{"formula": "tetragonal GaZnMg", "sg": "I4mm", "xc": "PET-OMat-S (machine-learned potential)", "remark": "doubtful: it relaxed to a cell whose proportions differ from the given one's by over 8%", "lowest optical phonon at the zone centre (negative if imaginary) [cm⁻¹]": 96.19}
{"formula": "La2NiSnO6", "sg": "P4/mmm", "xc": "revTPSS", "density of states within about 0.2 eV of the Fermi level [states/eV per atom]": 0.097, "spin polarisation near the Fermi level [%]": -49.83}
{"formula": "tetragonal Zn3Se2Te", "sg": "I-4m2", "xc": "PET-MAD-S 1.6 (machine-learned potential)", "lowest optical phonon at the zone centre (negative if imaginary) [cm⁻¹]": 61.66}
{"formula": "hexagonal Al3NiCoIrZr3", "sg": "P-6", "case": "(0001) biaxial strain, ε = +3.6%", "xc": "DFT-r2SCAN", "volume [Å³/atom]": 16.5}
{"formula": "cubic Co7Mn", "sg": "Im-3m", "xc": "DFT-PBEsol", "remark": "without LO-TO splitting", "highest zone-center phonon [cm-1]": 313}
{"formula": "hexagonal VNb3Te8", "sg": "P-6m2", "xc": "DFT-PBEsol", "density of states within about 0.4 eV of the Fermi level [states/eV per atom]": 0.735, "spin polarisation near the Fermi level [%]": -2.55, "largest spin moment on one atom [μB]": 1.235}
{"formula": "tetragonal ordered Ba0.5Sr0.5Cl2", "sg": "P4/mmm", "case": "(110) biaxial strain, ε = +0.8%", "xc": "DFT-r2SCAN", "remark": "doubtful", "electron effective mass [m_e]": 0.55}
{"formula": "Sr3Hg2Sn2", "sg": "Immm", "xc": "DFT-PBEsol", "density [g/cm³]": 6.814, "mean distance to the nearest neighbour [Å]": 3.076, "lattice constant a [Å]": 4.362, "lattice constant b [Å]": 4.833, "lattice constant c [Å]": 20.84, "mean distance from the Hg site to its 3 nearest neighbours [Å]": 2.856}